## amorphous-phase SiO₂, θ(F) = 4.1 nm⁻², ligand transfer F* + HCl → Cl* + HF, which hands Cl to a top Si atom (originally bonded to 3 O and 1 F), 1.45 nm² surface cell
ωB97M-V//r2SCAN+rVV10 with a CCSD(T) cluster correction results
remark: r2SCAN+rVV10 missed its lab check on barriers; one patch of a glass that a learned potential made
reaction barrier with respect to the adsorbed reactant: 2.19 eV
relative energy of the transition state, with the separated reactants as zero: 1.92 eV
E_TS − E_products(ads): 1.61 eV
overall barrier height with desorption, max(E_j − E_i) for state j after state i: 2.19 eV